Simulation summary

Task: estimate the r2SCAN result for amorphous Zr0.63Ni0.06Si0.15N0.16 (remark: a learned potential made the glass; the density missed its lab check).
Answer: Young's modulus 109.996 GPa, mean coordination by solid-angle shells 11.183 and mean bond length by solid-angle shells 2.941 Å

Q: What does r2SCAN give for amorphous Fe39Co31B30 (remark: a learned potential made the glass)?
A: The Young's modulus is 181.973 GPa.

Q: What does r2SCAN give for Fe0.71W0.07B0.22 glass (remark: a learned potential made the glass)?
A: The Young's modulus is 170.868 GPa.

Q: What does r2SCAN give for Co0.84Hf0.16 glass (remark: a learned potential made the glass; the density missed its lab check)?
A: The Young's modulus is 142.118 GPa, the mean coordination by solid-angle shells is 12.545 and the mean bond length by solid-angle shells is 2.608 Å.

Q: What does r2SCAN give for Fe0.75Hf0.1B0.15 glass (remark: a learned potential made the glass; the density missed its lab check)?
A: The Young's modulus is 134.727 GPa, the mean coordination by solid-angle shells is 12.190 and the mean bond length by solid-angle shells is 2.564 Å.

Task: estimate the r2SCAN result for LaNiGeN (P4/nmm).
Answer: Young's modulus 180 GPa

Task: estimate the r2SCAN result for Fe0.68Si0.09B0.23 glass (remark: a learned potential made the glass).
Answer: Young's modulus 183.336 GPa

Q: What does r2SCAN give for Zr0.45Cu0.36P0.19 glass (remark: a learned potential made the glass; the density missed its lab check)?
A: The Young's modulus is 93.433 GPa, the mean coordination by solid-angle shells is 11.477 and the mean bond length by solid-angle shells is 2.868 Å.